[TASK] tetragonal strontium tin oxide: calculated TASK lowest direct band gap minus fundamental band gap = 0.01 eV